formula  space group  functional  speed of sound (longitudinal, polycrystalline) [km s⁻¹]  speed of sound (shear waves, polycrystal) [km s⁻¹]  elastic-constant Debye temperature T_D [K]
SnZn2Cs4Si  Amm2, No. 38  HISS  2.166  1.068  103.1
Al3InP4  Pm, No. 6  PBEsol  6.632  3.627  432.5
IrTa3  Pm-3n, No. 223  MACE-MPA-0 (machine-learned potential)  5.047  2.324  303.2
AlGaBSb3  C222_1, No. 20  PBEsol  4.701  2.731  310.1
In4AlSbP4  Imm2  PET-OMAD-S (machine-learned potential)  4.649  2.510  281.8
GaMg3  Pm-3m, No. 221  PET-OMAD-S (machine-learned potential)  4.821  2.678  326.9
Sn3GeSe4  Cm, No. 8  rVV10  2.298  1.105  115.8
GaMn2Re  Fm-3m, No. 225  HSE12  6.341  3.594  519.2